Computed values

| compound | symmetry | method | remark | E_form [eV per atom] |
|---|---|---|---|---|
| rhombohedral Sc2In2Al3N7 | R3m, No. 160 | PET-OMat-S (machine-learned potential) | - | -0.9 |
| TiVNi | I4mm | DFT-HSE06 | doubtful: it includes the strain energy of another functional's geometry | -0.1 |
| monoclinic Ag3Sc2InSe6 | C2/m, No. 12 | DFT-r2SCAN | - | -1.0 |
| HfSe | P-6m2 | DFT (LDA) | - | -1.3 |
| trigonal RbCu3OSe | P3m1, No. 156 | MACE-MPA-0 (machine-learned potential) | - | -0.6 |
| monoclinic K2CoF2Br2 | C2/m, No. 12 | BEEF-vdW | - | -1.9 |
| rhombohedral NaGaIn2I6 | R-3, No. 148 | DFT (LDA) | - | -0.8 |
| tetragonal SrPdP | I41md, No. 109 | DFT-HSE06 | - | -1.1 |